First-principles data

K2PuSnS4 in P2/m
functional: r2SCAN+rVV10
K 3p electron count per atom (filled states): 6.0
occupied K 3p band center relative to the valence band maximum: -13.96 eV
Pu 6d electron count per atom (filled states): 2.3
Pu 5f electron count per atom (filled states): 5.1
occupied Pu 5f band center relative to the valence band maximum: -1.55 eV
Sn 5s electron count per atom (filled states): 1.8

V(CO$_{3}$)$_{2}$ (vanadium(IV) carbonate) in C2/c
functional: r2SCAN+U
V 3d electron count per atom (filled states): 2.9
occupied V 3d band center relative to the valence band maximum: -3.76 eV
C 2p electron count per atom (filled states): 1.4
occupied C 2p band center relative to the valence band maximum: -6.92 eV
O 2p electron count per atom (filled states): 4.7
occupied O 2p band center relative to the valence band maximum: -4.20 eV

BiK$_{2}$IO$_{6}$ in Fm-3m
functional: DFT (r2SCAN)
K 3p electron count per atom (filled states): 6.0
occupied K 3p band center relative to the valence band maximum: -11.64 eV
Bi 6s electron count per atom (filled states): 1.7
occupied Bi 6s band center relative to the valence band maximum: -7.57 eV
Bi 6p electron count per atom (filled states): 1.2
occupied Bi 6p band center relative to the valence band maximum: -4.74 eV

AlPt$_{3}$Sr$_{2}$Ge$_{4}$ in P-4m2
functional: DFT (r2SCAN)
Ge 4p electron count per atom (filled states): 3.0
Ge 4p-band center vs. E$_{F}$ (occupied states): -3.49 eV

ZnAu$_{2}$Pu in R-3m
functional: DFT (r2SCAN)
Zn 3d electron count per atom (filled states): 10
Zn 3d-band center vs. E$_{F}$ (occupied states): -7.43 eV

Hf2Fe2Ir2ZnAl in P-4m2
functional: DFT (r2SCAN)
Hf 5d electron count per atom (filled states): 3.2
Hf 5d-band center vs. E$_{F}$ (occupied states): -2.98 eV
Fe 3d electron count per atom (filled states): 6.8
Fe 3d-band center vs. E$_{F}$ (occupied states): -2.20 eV
Ir 5d electron count per atom (filled states): 8.1
Ir 5d-band center vs. E$_{F}$ (occupied states): -3.22 eV

CoSnSb in F-43m
functional: DFT (r2SCAN)
Co 3d electron count per atom (filled states): 8.1
Co 3d-band center vs. E$_{F}$ (occupied states): -1.74 eV
Sn 5s electron count per atom (filled states): 1.5
Sn 5s-band center vs. E$_{F}$ (occupied states): -7.84 eV
Sn 5p electron count per atom (filled states): 2.6
Sn 5p-band center vs. E$_{F}$ (occupied states): -4.29 eV

SnIr$_{2}$Sb in Pmc2$_{1}$
functional: DFT (r2SCAN)
Ir 5d electron count per atom (filled states): 8.2
Ir 5d-band center vs. E$_{F}$ (occupied states): -2.84 eV
Sn 5s electron count per atom (filled states): 1.4
Sn 5s-band center vs. E$_{F}$ (occupied states): -8.07 eV
Sn 5p electron count per atom (filled states): 2.6
Sn 5p-band center vs. E$_{F}$ (occupied states): -3.98 eV